At the TM level, Cs2K2Cd4AsP3 (Cm) (remark: doubtful: it includes the strain energy of another functional's geometry) shows an energy of formation of -0.3 eV/atom.
At the PET-OMat-S (machine-learned potential) level, Ag3Ba2P (Pmm2) shows an energy of formation of -0.5 eV/atom.
According to r²SCAN+rVV10, PbGe3Si6 (Imm2) (remark: doubtful: it includes the strain energy of another functional's geometry) has an energy of formation of 0.1 eV/atom.
According to r²SCAN, CaPtCuGe2 (I-4m2) has an energy of formation of -0.6 eV/atom.
According to r²SCAN+D3(BJ)-ATM, Ag2ZrTeO6 (R3) has an energy of formation of -1.6 eV/atom.
At the HSE06 level, Al4Ga2YZn (P4/mmm) (remark: doubtful: it includes the strain energy of another functional's geometry) shows an energy of formation of -0.2 eV/atom.
At the PBEsol level, In2LaO6Y (Pmn21) shows an energy of formation of -2.6 eV/atom.
According to PET-MAD-S 1.6+D3(BJ) (machine-learned potential), Cl6GeHg (R-3) has an energy of formation of -0.8 eV/atom.
According to PBEsol, LaNO2Ti (I212121) has an energy of formation of -2.8 eV/atom.
According to PET-OMat-S (machine-learned potential), AgS2Sc (P3m1) has an energy of formation of -1.2 eV/atom.
At the r²SCAN level, CoP2RhY (I-4m2) (remark: not the ground state) shows an energy of formation of -1.1 eV/atom.
According to PET-MAD-S 1.6 (machine-learned potential), Li3NaSe4Sr2 (Cm) has an energy of formation of -1.8 eV/atom.